Simulation summary

| crystal | symmetry | system | functional | remark | result |
|---|---|---|---|---|---|
| titanium digermanide | #70 | slip by 1/2[01-1] on (011), 2.18 Å gap between the atomic planes sheared past each other, unit cell with b < a < c | LDA on r2SCAN geometries | not checked against measurements | unstable stacking-fault energy, relaxed only along the normal 1493 mJ/m² |
| first transition state in the aqueous cleavage of the Si-C bond of SiF3-CH2NH2 (a cluster model of a low-k film, as made or after a plasma) by water | - | 3 further explicit waters, in pure water, associative path; at this point: Si-O forms and H transfer | ωB97M-V/SMD//B3LYP-D4 | - | Wiberg bond order (WBO) of the silicon–carbon bond to the leaving group 0.80; IAO charge on the central Si atom 1.95 e; leaving-carbon IAO charge -0.59 e; Si-O Wiberg bond order (forming bond) 0.23 |
| amorphous silicon oxycarbide with 9% C and no H (modelled as Si42C10O64) | - | reaction Si-C + CH3OH → Si-OCH3 + H-C of one molecule with one Si-C bond, at one 1.95 Å bond picked as typical, with the attacked Si bonded to 2 O and 2 C, and the leaving C to 4 Si at angles of 96°, 103° and 127° to the bond | transition-state theory on r2SCAN+rVV10 | not checked against measurements; the glass is a bond-switching model; no tunnelling or back reaction | log10 of the frequency factor in s⁻¹ at 25 °C, zero-point term included 12.4; common logarithm of the rate constant in s⁻¹ at T = 400 °C, given a molecule neighboring the bond -7.0; lg r at 400 °C (reaction frequency r per bond in s⁻¹, gas uptake equilibrated at 1 bar) -10.4; log10 of the frequency factor in s⁻¹ at 400 °C, zero-point term included 11.4; common logarithm of the rate constant in s⁻¹ at T = 900 °C, given a molecule neighboring the bond 0.5; lg r at 900 °C (reaction frequency r per bond in s⁻¹, gas uptake equilibrated at 1 bar) -4.4 |
| SnF4 bulk phase | I4/mmm | etch reaction SnF4(s) + 4 CH3OH(g) → Sn(OCH3)4(g) + 4 HF(g) | ωB97M-V//r2SCAN+rVV10 | only r2SCAN+rVV10 has a lab check's verdict | overall reaction energy per atom removed 3.14 eV |
| Zn/Sn co-doped rocksalt AlN with 25% Zn and 25% Sn on the cation sites | - | zero stress, one Al24Zn12Sn12N48 special quasirandom structure (SQS) | PBEsol | not checked against measurements | lattice constant a 4.278 Å |
| Ga-Zn-O in the amorphous phase (Ga:Zn at. ratio 1:1) | - | O atom (bonded to 1 Ga and 2 Zn; 3.07 Å from the defect) at an O vacancy (charge 0; the missing O was bonded to 2 Ga and 1 Zn; nearest metals Ga at 1.4 Å, Zn at 1.9 Å, Ga at 2.0 Å, Ga at 3.3 Å and Ga at 3.4 Å) | HSE06 on r2SCAN geometries | such values missed their lab check; a learned potential made the glass | ¹⁷O quadrupolar coupling constant C_Q 4.83 MHz |
| a free-standing (111) film of 10 cation layers cut from polar orthorhombic (Pca21) HfO2 | - | polar axis c, bare | PBEsol on r2SCAN+rVV10 geometries | not checked against measurements; includes the effect of the field from its faces' net charge | slab energy in excess of the bulk crystal divided by the total area of both surfaces 1.605 J m⁻²; energy above the bulk monoclinic (P21/c) polymorph 285.0 meV per cation |
| amorphous Ga-Zn oxide (Ga:Zn = 5:1) | - | nearest metal to an H on metal at interstitial H (charge -1) | LAK on r2SCAN geometries | such values missed their lab check; a learned potential made the glass; some sites include a lasting rearrangement of the glass; most sites probably have a lower form | zinc-67 quadrupolar coupling magnitude C_Q averaged across 6 sites where the atom is zinc 18.1 MHz; minimum absolute nuclear quadrupole coupling constant C_Q of zinc-67 among 6 sites where that atom is zinc 9.1 MHz; highest absolute value of C_Q(⁶⁷Zn) across 6 Zn-occupied sites 26.0 MHz; 1σ spread in the magnitude of C_Q(⁶⁷Zn) across 6 Zn sites 5.8 MHz; absolute ⁷¹Ga C_Q (mean of 26 sites where that metal is Ga) 22.3 MHz; lowest gallium-71 quadrupolar coupling magnitude C_Q across 26 sites where the atom is gallium 5.0 MHz |